{"compound": "monoclinic RbBa2Pt8(010) surface", "space_group": "Cm", "method": "r²SCAN", "surface energy [J m⁻²]": 1.11}
{"compound": "hexagonal CaRh3Zn2(10-10) surface", "space_group": "P6/mmm", "method": "PBEsol", "surface energy [J m⁻²]": 1.58}
{"compound": "orthorhombic VCoNi2(041) surface", "space_group": "Cmcm", "method": "r²SCAN", "surface energy [J m⁻²]": 2.78}
{"compound": "Co3Al2Si", "space_group": "P-3m1", "system": "(10-12) surface", "method": "r²SCAN", "surface energy [J m⁻²]": 2.08}
{"compound": "hexagonal Mg3Zr2S5(10-10) surface", "space_group": "P6_3/mmc", "method": "r²SCAN", "surface energy [J m⁻²]": 1.02}
{"compound": "monoclinic TmZrGa4(11-1) surface", "space_group": "C2/m", "method": "r²SCAN", "surface energy [J m⁻²]": 1.28}
{"compound": "orthorhombic Ba3SrAg8Si4S16(101) surface", "space_group": "P222", "method": "r2SCAN+rVV10", "remark": "perhaps lowered by a distortion", "surface energy [J m⁻²]": 0.61}
{"compound": "SrNd2Os3Si9", "space_group": "Fmm2", "system": "(310) surface", "method": "r²SCAN", "surface energy [J m⁻²]": 1.38}
{"compound": "orthorhombic Nb2AuN(130) surface", "space_group": "Cmcm", "method": "PBEsol", "surface energy [J m⁻²]": 2.12}
{"compound": "orthorhombic molybdenum trisulfide(010) surface", "space_group": "Ama2", "method": "r2SCAN+rVV10", "remark": "perhaps lowered by a distortion", "surface energy [J m⁻²]": 0.15}
{"compound": "rhombohedral CsNdTe2(10-11) surface", "space_group": "R-3m", "method": "r2SCAN+rVV10", "surface energy [J m⁻²]": 0.47}
{"compound": "hexagonal NaBe6Sc4Si12O36(11-21) surface", "space_group": "P6/m", "method": "r²SCAN", "surface energy [J m⁻²]": 1.34}
{"compound": "monoclinic La2SbN(110) surface", "space_group": "C2/c", "method": "r2SCAN+rVV10", "surface energy [J m⁻²]": 0.68}
{"compound": "cubic ZrPtGe(331) surface", "space_group": "F-43m", "method": "r²SCAN", "remark": "may be polar", "surface energy [J m⁻²]": 2.06}
{"compound": "monoclinic As2Se2S(100) surface", "space_group": "C2/m", "method": "r2SCAN+D4", "surface energy [J m⁻²]": 0.17}
{"compound": "monoclinic CuV4O10(001) surface", "space_group": "C2/m", "method": "r²SCAN", "surface energy [J m⁻²]": 0.25}